When Sr<sub>3</sub>Cu<sub>4</sub>O<sub>8</sub> in P2<sub>1</sub>/c, No. 14 is calculated with r2SCAN+U, the density is 5.21 g/cm³ and the energy above competing phases is -17 meV/atom.

We ran r²SCAN on ordered Ga<sub>0.5</sub>Al<sub>0.5</sub>N in P3m1, No. 156 and found that its density is 4.75 g/cm³, its energy above competing phases is 9 meV/atom and its cohesive energy is 5.13 eV/atom.

We ran r²SCAN on orthorhombic CaNbO<sub>3</sub> and found that its density is 4.92 g/cm³, its energy above competing phases is 62 meV/atom, its cohesive energy is 6.47 eV/atom and its states at Fermi level is 0.33 per eV per atom.

We ran r2SCAN+rVV10 on CsWOF6 in Cm and found that its density is 5.04 g/cm³, its energy above competing phases is 55 meV/atom and its cohesive energy is 4.73 eV/atom.

When MgNbB<sub>4</sub> in P6/mmm, No. 191 is calculated with r²SCAN, the density is 4.71 g/cm³, the energy above competing phases is 11 meV/atom, the cohesive energy is 6.00 eV/atom and the states at Fermi level is 0.34 per eV per atom.

When silver antimonate in F-43m, No. 216 is calculated with r²SCAN, the density is 6.79 g/cm³, the energy above competing phases is -57 meV/atom and the cohesive energy is 3.94 eV/atom.

When YBiHf2O7 in Cc is calculated with r²SCAN, the density is 8.28 g/cm³ and the cohesive energy is 6.79 eV/atom.

We ran r2SCAN+rVV10 on CuPt-ordered In<sub>0.5</sub>Ga<sub>0.5</sub>As and found that its density is 5.49 g/cm³, its energy above competing phases is 34 meV/atom and its cohesive energy is 3.32 eV/atom.

When α-tin(II) selenide in Pnma, No. 62 is calculated with r2SCAN+rVV10, the density is 6.04 g/cm³, the energy above competing phases is -91 meV/atom and the cohesive energy is 3.56 eV/atom. As measured, it has a density of 6.18 g/cm³ (orthorhombic) and a cohesive energy of 3.21 eV per atom (heats of formation).

When NiMn<sub>5</sub>N<sub>5</sub> in P4/mmm, No. 123 is calculated with r²SCAN, the density is 6.43 g/cm³, the energy above competing phases is 3 meV/atom, the cohesive energy is 4.60 eV/atom and the states at Fermi level is 0.21 per eV per atom.

When Pr<sub>22</sub>ThOs<sub>7</sub>Tl<sub>4</sub> in P6<sub>3</sub>mc, No. 186 is calculated with r²SCAN, the density is 9.09 g/cm³, the energy above competing phases is 24 meV/atom and the states at Fermi level is 0.89 per eV per atom.

We ran GGA-PBEsol on PaAuSn in P6<sub>3</sub>/mmc, No. 194 and found that its density is 13.92 g/cm³, its energy above competing phases is 71 meV/atom and its states at Fermi level is 1.66 per eV per atom.

We ran r²SCAN on Mg<sub>7</sub>In<sub>4</sub> in P-6m2, No. 187 and found that its density is 4.06 g/cm³, its energy above competing phases is 11 meV/atom, its cohesive energy is 2.08 eV/atom and its states at Fermi level is 0.26 per eV per atom.

When CdGe<sub>4</sub>As<sub>2</sub> in I4<sub>1</sub>/amd, No. 141 is calculated with r²SCAN, the density is 5.38 g/cm³, the energy above competing phases is 42 meV/atom, the cohesive energy is 3.23 eV/atom and the states at Fermi level is 0.08 per eV per atom.

When thorium(IV) sulfide in P4/nmm, No. 129 is calculated with vdW-DF3-opt2, the density is 7.27 g/cm³ and the energy above competing phases is 103 meV/atom. Experimentally, ThS2 (Pnma) has a density of 7.3 g/cm³ (pycnometry).

We ran r²SCAN on TiVC<sub>2</sub> in P6<sub>3</sub>/mmc, No. 194 and found that its density is 5.37 g/cm³, its energy above competing phases is 85 meV/atom, its cohesive energy is 6.85 eV/atom and its states at Fermi level is 0.48 per eV per atom.